Simulation summary

crystal	space group	system	functional	computed band gap [eV]
tetragonal ZrAgGe2	P4/nmm, #129	-	HSE12s	0.00
cubic Rb2AuBr	Fm-3m, #225	-	r2SCAN	3.51
orthorhombic Sc3NbN4	Cmmm, #65	-	optB86b-vdW	0.00
cubic YAlF6	Fm-3m, #225	-	HSE06	9.55
monoclinic Mg6Ga3Si2Ge	C2, #5	-	HISS	0.00
AlBN2	P-4m2	at 2 GPa	r2SCAN	3.21
monoclinic Ba2Sn3O8	C2/m, #12	(001)-plane biaxial strain: +1.5%, cell clamped out of plane	HSE06	3.78
EuAuGe	P-6m2	-	M06-SX	0.00